gaseous Ga(NH2)(NHtBu)2, name: amidobis(tert-butylamido)gallium
functional: G0W0@ωB97X-D3(BJ)//ωB97X-D3(BJ)
remark: not checked against measurements
binding energy of occupied level 2 (counted from the highest, with levels of like energy grouped): 8.7 eV
binding energy of occupied level 3 (counted from the highest, with levels of like energy grouped): 9.7 eV
binding energy of occupied level 4 (counted from the highest, with levels of like energy grouped): 11.0 eV
binding energy of occupied level 5 (counted from the highest, with levels of like energy grouped): 11.3 eV
binding energy of occupied level 6 (counted from the highest, with levels of like energy grouped): 12.0 eV
binding energy of occupied level 7 (counted from the highest, with levels of like energy grouped): 12.2 eV